Simulation summary

compound; symmetry; method; largest long-lived local moment of the paramagnet along a single axis from dynamical mean-field theory [μ_B]
Mo2Y5O12; #5; r2SCAN+DMFT at 600 K, paramagnetic; 0.71